Simulation summary

dimerized Si(100) (2×1) with a monolayer of F, one on each dimer atom, Cl atom (bonded to Si of the surface) of reacted BCl3 (split into BCl2F (with F from the slab, with no bond to the surface) and Cl (on Si)), adsorbate coverage of 0.85 per nm² | r2SCAN on r2SCAN+rVV10 geometries (remark: other products may be lower) | ground-state Bader charge of Cl -0.73 e | Bader charge of Cl with the core hole (hole charge included) 0.00 e | extra electrons in the adsorbate's Bader volumes with the core hole relative to the ground state (overestimate of charge transfer) 0.26
bare monoclinic ZrO2(-111), Cl atom (in AlCl2; bonded to Al, and to Zr of the surface) of reacted AlCl3 (split into AlCl2 (on O and Zr) and Cl (on Zr)), coverage 0.75 per nm² | r2SCAN on r2SCAN+rVV10 geometries (remark: other products may be lower) | ground-state Bader charge of Cl -0.79 e | Bader charge of Cl with the core hole (hole charge included) -0.01 e | extra electrons in the adsorbate's Bader volumes with the core hole relative to the ground state (overestimate of charge transfer) 0.18